| Formula | Symmetry | Case | Method | Remark | E$_{surf}$ [J/m2] |
|---|---|---|---|---|---|
| LuBeGe(0001) slab | P-6m2 | - | r²SCAN+rVV10 | - | 2.2 |
| SnIBr | Pnma | (100) surface | r²SCAN+rVV10 | - | 0.2 |
| U$_{4}$Ni$_{2}$C$_{5}$(111) slab | Pmmm | - | DFT-r2SCAN | - | 1.4 |
| RuRh | Pmma | (101) surface | DFT-r2SCAN | - | 2.9 |
| orthorhombic CaHfO3 | Pnma | (010) surface | DFT-r2SCAN | - | 1.4 |
| PdSb$_{2}$(100) slab | Pa-3 | - | DFT-r2SCAN | - | 0.6 |
| YAuTe$_{2}$(40-1) slab | Cm | - | DFT-r2SCAN | may be polar | 0.4 |
| Ca$_{2}$GaSbO$_{6}$(10-2) slab | P2$_{1}$/c | - | DFT-r2SCAN | - | 1.6 |
| Cd$_{2}$TiO$_{4}$(210) slab | Fd-3m | - | DFT-r2SCAN | - | 1.1 |
| Be8Sn7CAs12P4 | P1 | (01-2) surface | DFT-r2SCAN | may be polar | 0.8 |
| GaAlO$_{2}$(011) slab | Ima2 | - | DFT-r2SCAN | - | 0.7 |
| perovskite LuGaO$_{3}$(100) slab | - | - | DFT-r2SCAN | - | 1.5 |